Calculated properties

DFT (r2SCAN) run on CaInBr₃ (space group No. 63) (remark: without LO-TO splitting) finished: top optical phonon = 209 cm-1
DFT (r2SCAN) run on Cu3Au-type NaPb₃ finished: share of sunlight that a flat surface absorbs = 19 %, plasmonic quality −ε1/ε2 at 555 nm = 1.77, reflectance at 555 nm = 85 %, transmittance of daylight through a film 10 nm thick = 21 %, contrast of the reflectance between polarisations at 555 nm = 0 points
HSE06 with spin-orbit coupling run on BiF₅ (space group No. 87) finished: valley splitting of the valence edge in HSE06 = 0.000 meV
r2SCAN+rVV10 run on ReAlSi (space group No. 72) finished: hole mass in the heaviest direction = 8.72 mₑ, holes' distance to the next band at their edge = 0.87 eV, electrons' least distance to the next band, among the states near their edge = 0.21 eV, holes' least distance to the next band, among the states near their edge = 0.77 eV, mean mass of the heavier carrier = 0.54 mₑ, contrast between the electrons' and the holes' directions = 26.4
optB86b-vdW run on TeIBr (space group No. 11) finished: volume = 34.9 Å³/atom
BEEF-vdW run on SrZnVN3 (space group Cc) finished: density = 4.73 g/cm³
hybrid DFT (HSE06) run on Hg₂MoTe₂O₈ (space group No. 15) finished: net moment = 0.00 μB/atom
DFT (LDA) run on LiHg₂In (space group No. 225) finished: density = 10.82 g/cm³, states at Fermi level = 0.27 per eV per atom